tetragonal ordered Ba$_{0.5}$Sr$_{0.5}$In$_{0.25}$Ga$_{0.75}$Al [I4mm] by hybrid DFT (HSE06) => formation enthalpy -0.4 eV atom⁻¹
LuSbSe [I4/mmm] by hybrid DFT (HSE06) => formation enthalpy -1.3 eV atom⁻¹
tetragonal B$_4$PAsSb$_2$ [I$\bar{4}$2m] by r2SCAN+D3(BJ) (remark: doubtful: it includes the strain energy of another functional's geometry) => formation enthalpy 0.1 eV atom⁻¹
hexagonal ZrCuSn [P6$_3$/mmc] by rSCAN => formation enthalpy -0.4 eV atom⁻¹
trigonal GaAl$_3$N$_3$Bi [P3m1] by DFT (r2SCAN) (remark: doubtful: it includes the strain energy of another functional's geometry) => formation enthalpy -1.0 eV atom⁻¹
GeSn2S6 [R-3] by rVV10 => formation enthalpy -0.4 eV atom⁻¹
orthorhombic ordered Ba$_{0.25}$Sr$_{0.75}$HN [Imm2] by MS-PBEl => formation enthalpy -0.6 eV atom⁻¹
Y2ScAlS6 [R3] by DFT (r2SCAN) => formation enthalpy -2.0 eV atom⁻¹
RbAuI2 [P63/mmc] by MS2 (remark: doubtful: it includes the strain energy of another functional's geometry) => formation enthalpy -0.8 eV atom⁻¹
trigonal ScGeIO$_6$ [P312] by hybrid DFT (HSE06) => formation enthalpy -1.3 eV atom⁻¹
rhombohedral Ba$_2$La$_4$S$_7$O [R3m] by DFT-PBEsol => formation enthalpy -2.2 eV atom⁻¹
rhombohedral Ba$_2$CuAu [R3m] by hybrid DFT (HSE06) => formation enthalpy -0.4 eV atom⁻¹
tetragonal LuScTe [P4/nmm] by DFT-PBEsol => formation enthalpy -0.8 eV atom⁻¹
PbHg4Te3Se2 [C2/m] by TM (remark: doubtful: it includes the strain energy of another functional's geometry) => formation enthalpy -0.1 eV atom⁻¹
tetragonal Cu$_3$PtGa$_4$ [P4/mmm] by DFT (r2SCAN) => formation enthalpy -0.1 eV atom⁻¹
MoCr8 [I4/mmm] by hybrid DFT (HSE06) => formation enthalpy 1.0 eV atom⁻¹